First-principles data

| Crystal | Symmetry | System | Theory | Remark | Result |
|---|---|---|---|---|---|
| NO adsorbed on Si0.5Ge0.5(100)-(2×1), with one H on each dimer atom | - | coverage 0.82 per nm², intact | r2SCAN+rVV10 | one random arrangement of the alloy; at best metastable, as a reacted form is lower in r2SCAN+rVV10 | substrate deformation energy E_def,sub 0.00 eV; distortion energy of the adsorbate, E_dist,ads 0.00 eV; interaction energy between the distorted adsorbate and distorted surface -0.23 eV; adsorption energy contribution from nonlocal vdW correlation -0.13 eV; ZPE change on adsorption 0.02 eV; top harmonic vibrational wavenumber of the adsorbate 1849 cm-1 |
| TaBr₅ + AlH₂ → TaBr₄ + AlH₂Br reaction with all species adsorbed on Al-terminated Al₃Ta(110) | - | - | harmonic transition-state theory on rev-vdW-DF2 | this method missed its lab check on barriers; only an estimate, as no saddle converged | base-10 logarithm of the per-site forward rate constant in s⁻¹ at 200 °C and unit coverages 12.5; base-10 logarithm of the per-site forward rate constant in s⁻¹ at 300 °C and unit coverages 12.5; base-10 logarithm of the per-site forward rate constant in s⁻¹ at 400 °C and unit coverages 12.5; log10 of the site-normalized backward rate constant in s⁻¹ at unit coverages, 300 °C -1.5 |
| InGaZnO₄ | P2/m | Ga on the Zn site paired with Zn on the Ga site, Ga and Zn arranged in rows, defect charge +1, total spin 1/2, approximate point group C1 | DD-PBE0 on HSE06 geometries | - | net spin magnetization summed over all Ga sites -0.01 electrons; net spin magnetization summed over all In sites 0.00 electrons; net spin magnetization summed over all O sites 1.00 electrons; net spin magnetization summed over all Zn sites 0.02 electrons |
| α-Al₂O₃ | - | La-on-Al substitution, charge +2, spin 1, about C1 symmetry, nucleus: Al with 6 O at 1.84 to 1.98 Å, 1.88 Å from the atom with the most spin | PBEsol on HSE06 geometries | the isotropic part lacks core polarization | isotropic component of the aluminum-27 hyperfine interaction -4.84 MHz; ²⁷Al anisotropic hyperfine constant b (A∥ = a + 2b) 0.28 MHz |
| hydrogenated silicon-rich silicon nitride (SRN, a-SiN:H, H atomic fraction 13%) represented by Si₅₂N₅₆H₁₆ | - | reaction Si-H + H2O → Si-OH + H2 of one molecule with one Si-H bond, attack at Si bearing 1 H and 3 N, leaving H attached to 1 Si, one 1.48 Å bond chosen as representative | r2SCAN+rVV10 | the glass is a bond-switching model | ZPE correction to the energy of the reactant complex (relative to the isolated molecule and pristine glass) 0.06 eV; zero-point energy correction to the transition-state energy relative to the free gas and the empty glass -0.04 eV; zero-point contribution to the reaction energy (referenced to the isolated molecule and the empty glass, by-product in the gas phase) -0.16 eV |
| bare Si(100), with buckled dimers (p(2×2)) | - | In atom (in CH3In; bonded to C, and to 2 Si of the surface) of reacted InMe3 (split into CH3In (on Si) and 2 × CH3 (on Si)), coverage 0.85 per nm² | r2SCAN ΔSCF on r2SCAN+rVV10 geometries | not checked against measurements; other products may be lower | In 3d5/2 CLS w.r.t. In bound to 3 C in gaseous Me3In -1.06 eV; initial-state part of the In 3d5/2 shift (relative to In bonded to 3 C in gaseous InMe3) 1.58 eV; final-state (screening) part of the In 3d5/2 shift (relative to In bonded to 3 C in gaseous InMe3) -2.64 eV |
| tetragonal (P42/nmc) Hf₀.₅Zr₀.₅O₂ co-doped with 6.25 at.% Gd and 6.25 at.% Ta (cation basis) | - | zero stress, one Hf₁₄Zr₁₄Gd₂Ta₂O₆₄ special quasirandom structure (SQS) | PBEsol | the same calculation in r2SCAN+rVV10 missed its lab check | energy difference from the polar Pca2_1 phase, E − E(Pca2_1) 33.1 meV per formula unit |
| Si2N2O | Cmc21 | F on O's site next to a vacancy of Si, charge -2, spin 1/2, about C1 symmetry, nucleus: O with 2 Si at 1.61 to 1.63 Å, 2.78 Å from the atom with the most spin | HSE06 | - | isotropic hyperfine parameter a for ¹⁷O 3.33 MHz; ¹⁷O dipolar hyperfine coupling T (A∥ = a_iso + 2T) 0.20 MHz; e²qQ/h for ¹⁷O -5.43 MHz; quadrupolar asymmetry parameter η_Q 0.07; local spin population from Voronoi analysis -0.001 electrons |
| bond scission in CH₃C(CH₂)CH₃* yielding CH₃C(CH)CH₃* + H* on hexagonal MoSi₂(101̄1) terminated by Si atoms | - | - | rev-vdW-DF2 | - | transition-state C–H bond length for the bond being broken 1.60 Å; ν_imag of the transition state (magnitude, slab frozen) 1038 cm-1; q_ads(TS), net Bader charge -1.47 e; E_ZPE(TS) − E_ZPE(IS) -0.16 eV |
| RhAl | Pm3̄m | antiphase boundary on (110), R = 1/2[11̄1], after lateral translation from the ideal configuration, normal strain ε = +3%, incl. work against the constant normal stress | r2SCAN | rough | normal displacement across the fault (positive for expansion) 0.22 Å |
| pristine m-WO₃(001) | - | ordered monolayer of the phosphonic acid C8H19O3P (R-PO(OH)2 → RPO3H* + H*, R = octyl, H* on a surface anion), grafting density 3.69 molecules/nm², 2 per simulation cell | rev-vdW-DF2 | protons moved, so the layer isn't quite the equation's product | no. of gauche bonds in tails 0 per cell; mean molecule–substrate bond count 1 per molecule; mean O_ads–W_surf bond length 2.17 Å |
| polar orthorhombic HfO₂ | Pca2₁ | vanadium-on-Hf substitution, μ_i = μ_i(pure element) for every species | r2SCAN with HSE06 band edges | not checked against measurements | midgap formation energy 4.08 eV; lowest-formation-energy charge state at midgap -1 e |
| amorphous oxide with a metal composition of In:Ga:Zn = 1:1:2 | - | O atom (bonded to 1 Ga and 3 Zn; 2.78 Å from the defect) at an O vacancy holding one H (charge +1; as H on metal; the missing O was bonded to 1 In, 1 Ga and 2 Zn; nearest metals Zn at 1.6 Å, In at 2.0 Å, Ga at 2.5 Å, Zn at 3.1 Å and Zn at 3.3 Å) | r2SCAN | not checked against measurements; a learned potential made the glass; includes a lasting rearrangement of the glass; without the cell's charged background, about 0.2 eV higher per unit of positive charge; with the core hole its sign may differ | ΔE_B(O 1s, initial state) with respect to the pristine-film O average -0.24 eV; initial-state oxygen 1s core-electron binding energy minus that of the same atom without the defect -0.15 eV |
| gaseous ZrMe(OMe) | - | name: methoxo(methyl)zirconium | ωB97X-D3(BJ) | a ground state's spin is unsure | ZPVE 2.029 eV |
| gaseous Rh(OMe)2 | - | name: dimethoxorhodium | PBE0-D3(BJ)//ωB97X-D3(BJ) | - | ΔE_el(doublet → quartet) 0.13 eV |
| Bi cluster with 4 atoms on Ta(110) | - | most stable configuration found, no reaction with the surface | r2SCAN+rVV10 | this method missed its lab check | E_b/n relative to isolated adatoms (positive = attractive) 0.06 eV; dissociation energy for loss of one atom as an isolated adatom 0.07 eV; E_b/n relative to isolated gas-phase atoms (positive = bound) 4.30 eV; splitting energy into 2-atom + 2-atom adsorbed clusters 0.11 eV |
| Cu | Fm3̄m | interstitial H at the 1/2⟨110⟩ 60° dislocation, dislocation with b = 1/2⟨110⟩ lying along ⟨110⟩ in the (111) slip plane, defect–image distance 7.6 Å along the line | PBEsol | the same calculation in r2SCAN missed its lab check | binding energy to the dislocation (positive = attractive) 0.13 eV |
| In-Zn-O in the amorphous phase (In:Zn at. ratio 1:1) | - | In atom (bonded to 5 O; 3.89 Å from the defect) at interstitial H (charge -1; as a hydroxyl; nearest metals In at 2.6 Å, In at 2.7 Å, In at 2.7 Å, Zn at 2.9 Å and Zn at 3.1 Å) | r2SCAN | such values missed their lab check, which had only other elements; a learned potential made the glass; metals trap two of the electrons, and in HSE06 such forms are almost never as stable as charge +1; includes a lasting rearrangement of the glass | quadrupole coupling constant C_Q of ¹¹⁵In -231 MHz; η_Q 0.52 |
| an N vacancy near the interface of Si3N4 on the polar faces of GaN | - | 1.2 Å into the amorphous Si3N4 from interface 1, the Ga face, (0001), of GaN against Si3N4, at a site bonded to 1 Ga + 2 Si | HSE06 | one site in one model; shallow levels aren't counted | lowest-energy charge state with the Fermi level at the GaN valence band edge 3 e; stable defect charge state at E_F = E_C of GaN -1 e |
| a fault with a vector of about [0.44 -0.38 0.5], which began as the Ni-rich antiphase boundary on (2 1 0) with displacement vector 1/2[1 -1 1] in CsCl-type NiAl | - | - | r2SCAN + Landauer transport | this method missed its lab check on pure metals' clean boundaries; it slid to another displacement vector as it relaxed | RA 0.359 fΩ m²; mean electron reflection probability 26.8 %; G/A (Landauer) 0.7446 ×10¹⁵ S/m² |
| adsorbate-free rutile-type SnO₂(110) | - | reaction Sn(HCOO)4* + 4 H* (on O) → Sn vacancy holding 4 H + Sn(HCOO)4(g) at a top Sn atom (originally bonded to 5 O), surface area of 1.29 nm² per cell | HSE06-D3(BJ)//r2SCAN+rVV10 | not checked against measurements; a state may be metastable; sensitive to the slab's thickness; the last uptake includes an O atom's return to its site | desorption energy of the volatile etch product 3.40 eV |
| LaF₃ (0001) surface | - | reaction La* + 3 F* + 2 C2H6(g) → La vacancy + LaF(C2H5)2(g) + 2 HF(g) at a top La atom (originally bonded to 9 F), surface area of 1.33 nm² per cell | rev-vdW-DF2//r2SCAN+rVV10 | r2SCAN+rVV10 missed its lab check on which materials etch | energy change of the overall reaction per etched atom 10.83 eV |
| 4H-SiC (P63mc) with N on 1.56% of the Si sites (7.6×10²⁰ cm⁻³) | - | periodic array of neutral dopants, site beside 4 C (quasi-cubic), at the undoped r2SCAN lattice, site symmetry m, no spin-orbit coupling | LAK on r2SCAN geometries | not checked against measurements; another form is close in energy, and other methods may prefer it; the valence band edge is ill-defined | theoretical mean in-gap impurity-band position ⟨E_IB⟩ − E_VBM (majority spin) 1.05 eV; theoretical low-energy edge of the spin-majority impurity band (IB) in the forbidden gap, measured from the VB top 0.92 eV; theoretical top of the majority-spin in-gap impurity band relative to the VBM 1.11 eV; electron occupancy of the in-gap impurity band in the majority-spin channel 100 %; degree of localisation on N of the majority-spin impurity band in the gap 35 %; weight of the majority-spin in-gap impurity band on the neighbors of N 33 % |
| gas-phase dissociative ionization e⁻ + SbCl2(OEt) → SbCl(OEt) + Cl⁺ + 2 e⁻ | - | - | CCSD(T)//ωB97X-D3(BJ) | not checked against measurements | 0 K thermochemical threshold energy 16.47 eV |